DFT results

At the transition-state theory on rev-vdW-DF2//r2SCAN+rVV10 level, the reaction [C4H9O3P]H* + HfCl4 → [C4H9O3P]HfCl3* + HCl at a full inhibitor layer of butylphosphonic acid (bound by BuPO3H2 + OH* → PC4H10O3* + H2O; 3.4 per nm²), less one molecule per cell, on a-SiO2 with an OH site density of 4.1 sites/nm² (1.45 nm² slab cell, gas phase at 10 Pa) (remark: not checked against measurements; from a constrained structure, not a true saddle; one patch of a glass that a learned potential made; the constraint may raise the top; the products lie above the transition state; the slab has a lower form; with estimated vibrations) shows an Arrhenius activation energy of the reaction from the adsorbed state at 250 °C of 0.45 eV, a log10 of the forward rate constant from the adsorbed state (s⁻¹) at 250 °C of 8.8 and a log10 γ (γ = reaction probability per collision) at 250 °C of 0.0.
At the transition-state theory on HSE06-D3(BJ)//r2SCAN+rVV10 level, the reaction O-H* + MoCp2H2 → O-MoH2(C5H5)* + CpH (MoCp2H2 = bis(cyclopentadienyl)dihydridomolybdenum) on amorphous WO3 slab with a surface OH density of 4.1 per nm², modeling the native oxide on tungsten (1.46 nm² slab cell, gas phase at 10 Pa) (remark: r2SCAN+rVV10 missed its lab check on sticking probabilities; one patch of a glass that a learned potential made) shows an Arrhenius activation energy of the reaction from the adsorbed state at 250 °C of 0.90 eV, a log10 of the forward rate constant from the adsorbed state (s⁻¹) at 250 °C of 3.7, a log10(k_−1/s⁻¹) for the reverse step at 250 °C of 10.7 and a log10 γ (γ = reaction probability per collision) at 250 °C of -5.6.
At the transition-state theory on rev-vdW-DF2//r2SCAN+rVV10 level, the reaction MoO2(acac)2 → MoO(acac)2* + O* (MoO2(acac)2 = bis(acetylacetonato)dioxomolybdenum) at a full inhibitor layer of acetylacetone (enol) (bound by Hacac → C5H7O2* + ½ H2; 3.3 per nm²) on bare (110) face of molybdenum (1.54 nm² slab cell, gas phase at 10 Pa) (remark: not checked against measurements; from a constrained structure, not a true saddle; the inhibitors move aside, over an unknown barrier; the top may be a constrained point on the way into the layer; with estimated vibrations) shows an Arrhenius activation energy of the reaction from the adsorbed state at 250 °C of 1.31 eV, a log10 of the forward rate constant from the adsorbed state (s⁻¹) at 250 °C of -0.5, a log10(k_−1/s⁻¹) for the reverse step at 250 °C of 7.7 and a log10 of the forward turnover frequency in s⁻¹ at 250 °C, neglecting the reverse reaction of -8.7.
According to transition-state theory on HSE06-D3(BJ)//r2SCAN+rVV10, the reaction HfCl4 → HfCl3* + Cl* at a full inhibitor layer of aniline (bound by aniline + OH* → C6H6N* + H2O; 3.6 per nm²) on OH-terminated wz-CoO(0001), 5.7 bridge-bonded OH per nm², a model for cobalt's native oxide (1.40 nm² slab cell, gas phase at 10 Pa) (remark: not checked against measurements; from a constrained structure, not a true saddle; the constraint may raise the top; with estimated vibrations) has an Arrhenius activation energy of the reaction from the adsorbed state at 250 °C of 0.22 eV, a log10 of the forward rate constant from the adsorbed state (s⁻¹) at 250 °C of 11.0 and a log10 γ (γ = reaction probability per collision) at 250 °C of 0.0.
At the transition-state theory on rev-vdW-DF2//r2SCAN+rVV10 level, the reaction [C4H9S]* + MoOCl4 → Cl* + [C4H9S]MoOCl3 at a full inhibitor layer of butanethiol (bound by BuSH → C4H9S* + ½ H2; 5.6 per nm²) on bare TiN(100) (1.78 nm² cell, gas at 10 Pa) (remark: not checked against measurements; from a constrained structure, not a true saddle; its electronic state is in doubt; the adsorbed precursor is ionized, so this holds only at about one per cell; the products lie above the transition state; the reference layer relaxed to a lower form; the top may be a constrained point on the way into the layer; with estimated vibrations) shows an Arrhenius activation energy of the reaction from the adsorbed state at 400 °C of 2.23 eV and a log10 of the forward rate constant from the adsorbed state (s⁻¹) at 400 °C of -5.8.
According to transition-state theory on optB88-vdW//r2SCAN+rVV10, the reaction Ru(EtCp)2 → C14H17Ru* + H* (by C-H scission; Ru(EtCp)2 = bis(ethylcyclopentadienyl)ruthenium) at a full inhibitor layer of acetic acid (bound by AcOH → C2H3O2* + ½ H2; 7.4 per nm²), less one molecule per cell, on bare (110) face of tungsten (1.48 nm² slab cell, gas phase at 10 Pa) (remark: not checked against measurements; with estimated vibrations) has an Arrhenius activation energy of the reaction from the adsorbed state at 250 °C of 1.56 eV, a log10 of the forward rate constant from the adsorbed state (s⁻¹) at 250 °C of -2.4, a log10(k_−1/s⁻¹) for the reverse step at 250 °C of 10.0 and a log10 γ (γ = reaction probability per collision) at 250 °C of -16.5.
At the transition-state theory on rev-vdW-DF2//r2SCAN+rVV10 level, the reaction Ru(tmm)(CO)3 → Ru(tmm)(CO)2* + CO* (Ru(tmm)(CO)3 = tricarbonyl(trimethylenemethane)ruthenium) at a full inhibitor layer of hexanethiol (bound by HexSH → C6H13S* + ½ H2; 5.7 per nm²), less one molecule per cell, on bare Ru(0001) (1.57 nm² cell, gas at 10 Pa) (remark: not checked against measurements; from a constrained structure, not a true saddle; the inhibitors move aside, over an unknown barrier; the top may be a constrained point on the way into the layer; with estimated vibrations) shows an Arrhenius activation energy of the reaction from the adsorbed state at 250 °C of 1.36 eV, a log10 of the forward rate constant from the adsorbed state (s⁻¹) at 250 °C of -0.3, a log10(k_−1/s⁻¹) for the reverse step at 250 °C of -3.0 and a log10 γ (γ = reaction probability per collision) at 250 °C of -14.1.
At the transition-state theory on r2SCAN+rVV10 level, the reaction Cl* + MoOCl4 → MoOCl5* (bound by one of its O in the place of that Cl) on chlorinated monoclinic HfO2(-111) surface with 2.3 terminal and 6.9 bridging Cl atoms per nm² (1.31 nm² slab cell, gas phase at 10 Pa) (remark: this method missed its lab check on sticking probabilities; includes the strain of a crowded layer) shows an Arrhenius activation energy of the reaction from the adsorbed state at 250 °C of 0.89 eV, a log10 of the pre-exponential factor for the reaction from the adsorbed state in s⁻¹ at 250 °C of 11.4, a log10 of the forward rate constant from the adsorbed state (s⁻¹) at 250 °C of 2.8, a log10(k_−1/s⁻¹) for the reverse step at 250 °C of 9.0 and a log10 of the forward turnover frequency in s⁻¹ at 250 °C, neglecting the reverse reaction of -5.0.